Σ = 5 (310) symmetric tilt boundary about [001] in fcc copper decorated with substitutional fluorine, 1 F atom per 0.20 nm² of GB, loaded normal to the GB at 0 K, lateral dimensions fixed, 40-site bicrystal, minimum width 3.6 Å, GB spacing 12 Å, strain relative to the clean bicrystal length, tension positive / RPBE (remark: a rearranged structure's, as it has already given way in part) / normal stress under 9% tensile strain: 7.3 GPa / normal stress under 12% tensile strain: 8.2 GPa
the Σ3 (111)[1-10] symmetric tilt grain boundary in CsCl-type RhAl, pulled along its normal at 0 K with the lateral lattice held, 28-site bicrystal 4.2 Å across at its narrowest with boundaries 12 Å apart, 450 eV cutoff, strain counted from the clean bicrystal's length, tension positive / PBEsol (remark: not fully relaxed) / normal stress under 15% tensile strain: 9.6 GPa